Calculated properties

[rev-vdW-DF2 with spin-orbit coupling] bilayer of MoSiGeN4 (N-Ge-N-Mo-N-Si-N from the bottom) on MoSi2N4 in AbBcBbA BaAcAaB stacking, bottom-up stacking notation, uppercase anions, strained into a commensurate 1×1 cell (remark: not checked against measurements): E_VBM(Γ) − E_vac (top side) = -4.854 eV, fraction of the VBM state localized on layer 1 from the bottom = 98 %, fraction of the VBM state localized on layer 2 from the bottom = 2 %, E_CBM(K) − E_vac (top side) = -3.946 eV, contribution of layer 1 from the bottom to the conduction band minimum = 0.00 %, contribution of layer 2 from the bottom to the conduction band minimum = 100 %
[rev-vdW-DF2 with spin-orbit coupling] a bilayer of H-WSeTe (Se-W-Te from the bottom) in AbA CaC stacking, sites lettered from the bottom, anions in capitals (remark: not checked against measurements): Ev(K) vs. top-surface vacuum level = -3.957 eV, fraction of the VBM state localized on layer 1 from the bottom = 98 %, fraction of the VBM state localized on layer 2 from the bottom = 2 %, E_CBM(0.58 Γ→K) − E_vac (top side) = -3.500 eV, contribution of layer 1 from the bottom to the conduction band minimum = 8 %, contribution of layer 2 from the bottom to the conduction band minimum = 92 %
[HSE06 on r2SCAN+rVV10 geometries] antiparallel bilayer of H-WTe2 on HfS2 in AbC AcA stacking, bottom-up stacking notation, uppercase anions, strained into a commensurate 1×1 cell (remark: not checked against measurements; rough, as the gap is nearly or fully closed): Ev(K) vs. top-surface vacuum level = -5.047 eV, fraction of the VBM state localized on layer 1 from the bottom = 1 %, fraction of the VBM state localized on layer 2 from the bottom = 99 %, conduction band minimum at M relative to the top vacuum level = -4.961 eV, contribution of layer 1 from the bottom to the conduction band minimum = 99 %, contribution of layer 2 from the bottom to the conduction band minimum = 1 %
[r2SCAN+rVV10] bilayer of GaSe-type Ga2SSe (Se-Ga-Ga-S from the bottom) on HfS2 in AbC BaaB stacking, bottom-up stacking notation, uppercase anions, strained into a commensurate 1×1 cell (remark: not checked against measurements): valence band maximum with respect to the top-side vacuum level, at 0.21 of the Γ→K distance = -6.323 eV, fraction of the VBM state localized on layer 1 from the bottom = 9 %, fraction of the VBM state localized on layer 2 from the bottom = 91 %, conduction band minimum at M relative to the top vacuum level = -5.325 eV, contribution of layer 1 from the bottom to the conduction band minimum = 99 %, contribution of layer 2 from the bottom to the conduction band minimum = 1 %
[HSE06 on r2SCAN+rVV10 geometries] 5-layer stack of H-MoTe2 in AbA BcB CaC BcB CaC stacking, stacking written from the bottom layer up, anion sites capitalized (remark: not checked against measurements): E_VBM(Γ) − E_vac (top side) = -5.166 eV, fraction of the VBM state localized on layer 1 from the bottom = 2 %, fraction of the VBM state localized on layer 2 from the bottom = 20 %, fraction of the VBM state localized on layer 3 from the bottom = 44 %, fraction of the VBM state localized on layer 4 from the bottom = 28 %, fraction of the VBM state localized on layer 5 from the bottom = 6 %
[rev-vdW-DF2 with spin-orbit coupling] 6-layer WSe₂ film with stacking AbA BcB CaC BcB CaC AbA, lettered from the bottom, stacking written from the bottom layer up, anion sites capitalized (remark: not checked against measurements): Ev(K) vs. top-surface vacuum level = -5.085 eV, fraction of the VBM state localized on layer 1 from the bottom = 0.00 %, fraction of the VBM state localized on layer 2 from the bottom = 0.00 %, fraction of the VBM state localized on layer 3 from the bottom = 0.00 %, fraction of the VBM state localized on layer 4 from the bottom = 0.00 %, fraction of the VBM state localized on layer 5 from the bottom = 1 %
[LDA] vertically stacked bilayer of PtSSe over HfS₂ (PtSSe ordered S-Pt-Se from below) in AbC AbC stacking, bottom-up stacking notation, uppercase anions, strained into a commensurate 1×1 cell (remark: not checked against measurements): energy of the valence band top measured from the vacuum level above = -5.451 eV, E_CBM w.r.t. the vacuum above the top surface = -4.947 eV
[rev-vdW-DF2 with spin-orbit coupling] a bilayer of α-In2Se3-type Al2Te3 (fourfold side down) on α-In2Se3-type Al2Te3 (fourfold side up) in AcBbA BaAcB stacking, sites lettered from the bottom, anions in capitals (remark: not checked against measurements): E_VBM(Γ) − E_vac (top side) = -5.642 eV, fraction of the VBM state localized on layer 1 from the bottom = 50 %, fraction of the VBM state localized on layer 2 from the bottom = 50 %, conduction-band minimum E_CBM at fractional position 0.91 along Γ→M, with the vacuum level above set to zero = -4.935 eV, contribution of layer 1 from the bottom to the conduction band minimum = 50 %, contribution of layer 2 from the bottom to the conduction band minimum = 50 %
[HSE06 on r2SCAN+rVV10 geometries] bilayer of MoSiGeN4 (N-Si-N-Mo-N-Ge-N from the bottom) in AbBcBbA BcCaCcB stacking, stacking written from the bottom layer up, anion sites capitalized (remark: not checked against measurements): E_VBM(Γ) − E_vac (top side) = -6.177 eV, fraction of the VBM state localized on layer 1 from the bottom = 2 %, fraction of the VBM state localized on layer 2 from the bottom = 98 %, E_CBM(K) − E_vac (top side) = -4.729 eV, contribution of layer 1 from the bottom to the conduction band minimum = 100 %, contribution of layer 2 from the bottom to the conduction band minimum = 0.00 %
[optB86b-vdW] MoSSe/MoSSe bilayer (AbA BcB, bottom layer Se-Mo-S, top layer S-Mo-Se, both read upward), strain: -2% biaxial, stacking order: bottom → top, anions: uppercase (remark: not checked against measurements): energy of the valence band top measured from the vacuum level above = -4.966 eV, E_CBM w.r.t. the vacuum above the top surface = -3.932 eV
[LDA] AbBcA BaCcB configuration of double-layer In₂S₃ (α-In₂Se₃ structure type, outer cations tetrahedral, inner cations octahedral), P⊥ = 4 GPa, sites bottom → top, anions uppercase (remark: not checked against measurements; a layer's own planes slip at some shifts, so it may keep its form only by symmetry): energy of the valence band top measured from the vacuum level above = -5.114 eV, E_CBM w.r.t. the vacuum above the top surface = -4.556 eV
[r2SCAN+rVV10] Janus monolayer Si₂SeTe of SnS type with Si–Se in the top sublayer and Si–Te in the bottom sublayer, optimized after seeding polar displacements (remark: not checked against measurements; another form is lower than the polar one): EV − E_vac(top) at 0.72 along Γ→X = -4.257 eV, conduction band minimum relative to the vacuum above (at 0.17 of the way from Y to S) = -3.578 eV